DFT results

PtCoO2 [R-3m], +3% uniaxial strain along [0001]
functional: PET-OMat-S (machine-learned potential)
cell volume per atom: 10.6 Å³ per atom

monoclinic Rb2GeS3 [C2/m, monoclinic], -0.5% biaxial strain in the (100) plane
functional: GGA-PBE
energy relative to the unstrained structure: 0.362 meV/atom
direction-averaged in-plane stress σip (positive for tension): -0.158 GPa

monoclinic Na3WN3 [Cc, monoclinic]
functional: PBE0@PBE
calculated lowest direct bandgap: 3.507 eV

monoclinic Mg10TlGa [C2, monoclinic], -4.5% biaxial strain in the (001) plane
functional: LAK
cell volume per atom: 21.3 Å³ per atom

WTe2 (tungsten(IV) telluride), sheet
functional: RPBE
electron affinity χ: 3.60 eV

tetragonal ordered Ba0.5Sr0.5Ti0.5Hf0.5O3 [I-4, tetragonal]
functional: HSE
calculated lowest direct bandgap: 4.132 eV

rock-salt YSb [Fm-3m], at 1.5 GPa
functional: GGA-PBE
calculated band gap Eg: 0.00 eV

GeSiN2O [Cm]
functional: HSE
calculated band gap Eg: 4.88 eV

orthorhombic Ti2CrN3 [Immm, orthorhombic]
functional: LDA
N(E) within ~0.2 eV of EF: 0.378 states/eV per atom
spin polarization around the Fermi energy: -17.04 %
maximum local spin moment: 1.975 μB

orthorhombic Sc2PCl [Fmmm, orthorhombic]
functional: GGA-PBEsol
E_form: -1.25 eV per atom

IrCo2Cu2Al10 [P4mm]
functional: LDA
N(E) within ~0.4 eV of EF: 0.447 states/eV per atom

orthorhombic PbCd2Te3 [Imm2, orthorhombic]
functional: SevenNet-l3i5 (machine-learned potential)
cell volume per atom: 40.2 Å³ per atom

trigonal Sn5SiGe6 [P31m, trigonal], +2% biaxial strain in the (0001) plane, other dimensions held
functional: r²SCAN
energy relative to the unstrained structure: 9.628 meV/atom
direction-averaged in-plane stress σip (positive for tension): 2.636 GPa

Co2PtPd [P4mm], -2.4% biaxial strain in the (110) plane
functional: GGA-PBE
total magnetic moment per atom: 1.11 Bohr magnetons per atom

Sr2OI2 [Cmmm]
functional: SevenNet-0+D3(BJ) (machine-learned potential)
remark: without LO-TO splitting
top zone-centre optical mode: 343 cm⁻¹

cubic MgCr2O4 (magnesium chromite) [Fd-3m, cubic], on the lattice of MgTi2O4
functional: CHGNet 0.3.0 (machine-learned potential)
arithmetic mean of the Voigt and Reuss shear moduli: 45.07 GPa
E_VRH: 121.2 GPa
single-crystal elastic constant C11: 176.4 GPa
single-crystal elastic constant C12: 106.7 GPa
single-crystal elastic constant C44: 53.55 GPa
Poisson's ratio (Voigt–Reuss–Hill average): 0.344

tetragonal ordered K0.5Na0.5TaO3 [P4/mmm, tetragonal]
functional: GGA-PBEsol
remark: without LO-TO splitting
top zone-centre optical mode: 872 cm⁻¹

orthorhombic Zr3Ti4N7 [Immm, orthorhombic], -3% biaxial strain in the (100) plane
functional: GGA-PBE
N(E) within ~0.4 eV of EF: 0.381 states/eV per atom
energy relative to the unstrained structure: 35.31 meV/atom
direction-averaged in-plane stress σip (positive for tension): -18.09 GPa

EuRhGaAl3 [Pmma]
functional: PBE+U
cell volume per atom: 19.2 Å³ per atom

tetragonal WTa3 [P4/mmm, tetragonal]
functional: PET-OMat-S (machine-learned potential)
cell volume per atom: 17.6 Å³ per atom

cubic Ni2Si (dinickel silicide) [Fm-3m, cubic]
functional: r²SCAN
E_form: -0.38 eV per atom
measured: Ni2Si (Pnma): formation enthalpy = -33.6 kcal/mol (298 K)

Ta2W3N5 [Cm], +1.5% biaxial strain in the (010) plane
functional: GGA-PBEsol
N(E) within ~0.2 eV of EF: 0.424 states/eV per atom
energy relative to the unstrained structure: 11.49 meV/atom
direction-averaged in-plane stress σip (positive for tension): 11.85 GPa

trigonal TiSi5C6 [P3m1, trigonal], +0.5% uniaxial strain along [11-20]
functional: GGA-PBEsol
cell length a: 3.114 Å
c-axis lattice parameter: 15.44 Å
crystal density: 3.325 g/cm³
average nearest-neighbour interatomic distance: 1.902 Å
minimum distance from Ti to its nearest neighbors: 1.978 Å
distance from Ti to its farthest first-shell neighbor: 2.059 Å

Al4SbAs3 [P-43m]
functional: MACE-MPA-0 (machine-learned potential)
remark: without LO-TO splitting
top zone-centre optical mode: 328 cm⁻¹